Simulation summary

| crystal | space group | method | result |
|---|---|---|---|
| LaNiPdSnSb | P4/nmm, No. 129 | r2SCAN | color coordinate L* 72; a* value -2; yellowness (b*) 6; metric chroma C*_ab 6 |
| Au4Ga2Bi3 | C2/m, No. 12 | r2SCAN | B_0 69 GPa |
| InGaAsP | R3m, No. 160 | HSE06 | calculated smallest direct band-gap energy E_g,dir 0.71 eV; bandgap calculated with spin–orbit coupling (SOC) 0.59 eV; calculated lowest direct bandgap including spin-orbit interaction 0.59 eV |
| Sr3La2UAs6 | C2/m, No. 12 | r2SCAN+rVV10 shifted to the HSE06 gap | static refractive index n(0) 3.35; optical permittivity ε_opt 11.2; refractive index at a wavelength of 589 nm 3.99; birefringence Δn at long wavelengths 0.229; birefringence value (Δn) at λ = 589 nm 1.089; E_onset (direct absorption, α = 1/μm) 1.25 eV |
| CuN4O10 | P21/m, No. 11 | r2SCAN+rVV10 | hole eff. mass (4° from a) 9.2 mₑ |
| La2TiGe6 | Fm-3m, No. 225 | r2SCAN | volume 21 Å³ per atom |
| CsGeI3 (cesium germanium iodide) | C2/m, No. 12 | r2SCAN+rVV10 | E above hull 0.0 meV/atom; atomization energy per atom 2.77 eV/atom; volumetric mass density 4.71 g/cm^3; formation enthalpy with spin-orbit coupling -0.914 eV/atom |
| WMo2O6 | P42/mnm, No. 136 | r2SCAN+U | main component V_zz of the EFG tensor at W 8.45 ×10²¹ V/m²; η_Q(W) 0.56; main component V_zz of the EFG tensor at Mo -2.17 ×10²¹ V/m²; η_Q(Mo) 0.74; unsigned quadrupole coupling constant (QCC) of Mo 1.16 MHz; highest zero-field quadrupole resonance frequency of the Mo nuclei 0.319 MHz |
| NaSnN | P63mc, No. 186 | r2SCAN+rVV10 | elastic constant C11 171 GPa; elastic constant C12 41.3 GPa; elastic constant C13 16.3 GPa; elastic constant C33 96.6 GPa; elastic constant C44 18.9 GPa |
| Zn4O(PO4)2 | P21 | r2SCAN | mean atoms-in-molecules (AIM) basin volume for Zn 9.9 Å³; mean atoms-in-molecules (AIM) basin volume for P 2.7 Å³; mean atoms-in-molecules (AIM) basin volume for O 13.4 Å³ |
| C6H4Br2S | P21/c, No. 14 | r2SCAN+rVV10 | average C Bader charge -0.10 e; average H Bader charge 0.09 e; average S Bader charge 0.28 e; average Br Bader charge -0.01 e |
| Au2Ga2Se3S | C2 | r2SCAN | elastic constant C11 53.3 GPa; elastic constant C12 28.2 GPa; elastic constant C13 12.6 GPa; elastic constant C22 59.3 GPa; elastic constant C23 21.7 GPa; elastic constant C33 58.6 GPa |